Calculated properties

| Formula | Space group | System | Theory | Remark | Result | experiment |
|---|---|---|---|---|---|---|
| YPd2Al3 | P6/mmm | +3% biaxial strain in the (10-10) plane, other dimensions held | HISS | - | D(E) averaged from about 0.2 eV below to about 0.2 eV above E$_F$ 0.353 states/eV per atom; strain energy per atom 27.48 meV/atom; mean in-plane stress σ$_∥$ (positive = tensile) 7.836 GPa | - |
| LaSb$_2$O$_4$I | P4/mmm | - | MACE-MPA-0 (machine-learned potential) | - | shear modulus (VRH average) 26.03 GPa; Hill-averaged Young's modulus 70.10 GPa; C$_{11}$ 136.4 GPa; C$_{12}$ 82.94 GPa; C$_{13}$ 46.99 GPa; C$_{33}$ 89.91 GPa | - |
| Ca$_4$PBr$_5$ | C2/m | - | DD-RSH-CAM | - | computed band-gap energy 3.9 eV | - |
| Ti$_6$CuTe$_2$ | P$\bar{6}$2m | - | r²SCAN | doubtful | ρ(300 K) 56 uOhm cm | - |
| HfBi$_2$ | P4/nmm | - | OFR2 | - | D(E) averaged from about 0.2 eV below to about 0.2 eV above E$_F$ 0.390 states/eV per atom | - |
| ordered Rb$_{0.8}$Li$_{0.2}$I | R$\bar{3}$m | - | HSE06 | - | computed E$_g$^dir 4.645 eV | - |
| ordered In$_{0.75}$Al$_{0.25}$P | P3m1 | - | r²SCAN | - | a-axis length 4.089 Å; c lattice constant 13.47 Å; calculated density 4.216 g/cc; average nearest-neighbor distance 2.482 Å | - |
| Ru$_4$Al$_3$Ge | Im$\bar{3}$m | - | r²SCAN | - | calculated density 8.737 g/cc; average nearest-neighbor distance 2.582 Å; a-axis length 5.963 Å; average bond length from Al to its 8 closest atoms 2.582 Å; average bond length from Ge to its 8 closest atoms 2.582 Å | - |
| LaY$_2$Cu | P4/mmm | - | r²SCAN | - | D(E) averaged from about 0.2 eV below to about 0.2 eV above E$_F$ 1.231 states/eV per atom; average band velocity magnitude at E$_F$ 3.050 10⁵ m/s; unscreened plasma energy averaged over polarisation directions 4.047 eV; free-carrier plasma energy in the ab plane 4.532 eV; c-axis unscreened plasma energy 2.838 eV; bulk resistivity × MFP, directional mean 12.32 10⁻¹⁶ Ω m² | - |
| ZnS (zinc sulfide) | P3m1 | biaxial ε$_∥$ = +1.6%, (0001) plane | PBEsol | - | strain energy per atom 4.747 meV/atom; mean in-plane stress σ$_∥$ (positive = tensile) 2.425 GPa | - |
| Sr$_2$AuAl | R3m | - | PBEsol | without LO-TO splitting | top zone-centre optical mode 265 1/cm | - |
| AgCu$_5$ | Cmmm | - | PET-OMat-S (machine-learned potential) | without LO-TO splitting | top zone-centre optical mode 223 1/cm | - |
| CsCuC$_2$ | P4/mmm | - | PBEsol | - | conduction-band effective mass 0.44 m_0 | - |
| LaLuO$_3$ (lanthanum lutetium oxide) | Pmn2$_1$ | - | r2SCAN+D3(BJ)-ATM | - | static relative permittivity 28 | LaLuO3 (perovskite, Pnma): static permittivity = 22 (single crystal) |
| YZrNi$_4$Ga$_2$ | P$\bar{6}$m2 | - | HSE06 | - | ΔH$_f$ -0.6 eV atom⁻¹ | - |
| LaCoH$_6$ | R$\bar{3}$m | - | PET-OMat-S (machine-learned potential) | - | shear modulus (VRH average) 43.95 GPa; Hill-averaged Young's modulus 108.5 GPa; C$_{11}$ 147.4 GPa; C$_{12}$ 36.38 GPa; C$_{13}$ 33.49 GPa; C$_{33}$ 115.3 GPa | - |
| B$_4$P$_2$AsSb | P3m1 | - | GFN1-xTB (tight binding) | - | C$_{44}$ 92.17 GPa; ν$_{VRH}$ 0.189; empirically estimated Vickers hardness 17.66 GPa; longitudinal wave velocity of the polycrystalline aggregate 8.068 km/s; polycrystalline transverse sound velocity 4.996 km/s; Debye temperature from elastic constants 691.1 K | - |
| Rb3Li2I5 | Immm | - | LDA | - | hole conductivity effective mass (directional harmonic mean) 0.856 m_0 | - |
| ordered Ge$_{0.75}$Si$_{0.25}$ | Pmma | biaxial ε$_∥$ = +3%, (010) plane | r²SCAN | - | a-axis length 4.089 Å; length of lattice vector b 3.924 Å; c lattice constant 11.52 Å; calculated density 4.418 g/cc; average nearest-neighbor distance 2.450 Å; minimum first-shell coordination distance d$_{min}$ of Si 2.430 Å | - |
| KAg$_3$SnSe$_4$ | P$\bar{4}$3m | - | PBEsol | - | ΔH$_f$ -0.3 eV atom⁻¹ | - |
| PdZn$_3$ | P6$_3$/mmc | - | HSE06 | - | D(E) averaged from about 0.2 eV below to about 0.2 eV above E$_F$ 0.273 states/eV per atom | - |
| ilmenite MnIrO$_3$ | - | - | r²SCAN | not the ground state; without LO-TO splitting | top zone-centre optical mode 582 1/cm | - |
| InGa3P3Sb | R3m | +1% biaxial strain in the (0001) plane | SevenNet-0 (machine-learned potential) | - | lowest zone-center optical phonon frequency (negative if imaginary) 37.28 1/cm | - |
| Ti2ZnGe3 | Amm2 | - | HSE06 | - | computed band-gap energy 0.0 eV | - |
| BaPdAgIn | R3m | - | TPSS | - | ΔH$_f$ -0.4 eV atom⁻¹ | - |
| Fe5SiAs | P4/mmm | -1% biaxial strain in the (001) plane | PBEsol+DMFT | - | max. long-lived d moment (PM state) 1.874 Bohr magnetons; largest equal-time local magnetic moment of any d shell 2.318 Bohr magnetons | - |
| HfNb$_3$ | P4/mmm | - | r²SCAN | - | ρ$_{0λ}$ within the basal plane 4.838 10⁻¹⁶ Ω m²; ρ × λ parallel to the c axis 4.237 10⁻¹⁶ Ω m² | - |
| KAuO$_2$ (potassium aurate) | C2/m | - | HSE06 | - | energy at which optical absorption first reaches 10 per micrometre 4.438 eV; R(589 nm) 10.95 %; real refractive index (589 nm) 1.989; k (589 nm) 0.000; k (193 nm) 0.753 | - |
| MgCu$_2$SiTe$_3$Se | Cm | - | r²SCAN | - | average volume per atom 26 Å³ per atom | - |
| AlIn$_3$NP$_2$As | Pm | - | HSE06 | doubtful: it includes the strain energy of another functional's geometry | ΔH$_f$ -0.2 eV atom⁻¹ | - |
| H$_5$NI$_2$ | Imm2 | - | vdW-DF3-opt1 | - | conduction-band effective mass 0.31 m_0 | - |
| W3Rh5 | Amm2 | - | PET-OMat-S (machine-learned potential) | - | shear modulus (VRH average) 132.4 GPa; Hill-averaged Young's modulus 341.7 GPa; ν$_{VRH}$ 0.291; longitudinal wave velocity of the polycrystalline aggregate 5.451 km/s; polycrystalline transverse sound velocity 2.962 km/s; Debye temperature from elastic constants 401.9 K | - |